Formula, System, Theory, Remark, ¹¹⁵In quadrupolar coupling constant C_Q [MHz]
amorphous InGaZnO4 (a-InGaZnO4), "In atom (bonded to 6 O at 2.09 to 2.34 Å), quenched structure 6, no defects", HSE06 on r2SCAN geometries, "such values missed their lab check, which had only other elements; a learned potential made the glass", -190